Crystal & Symmetry & Method & Remark & Highest Γ-point phonon frequency [1/cm] \\
\hline
F5 In4 Li1 & No. 166 & SevenNet-0 (machine-learned potential) & without LO-TO splitting & 310 \\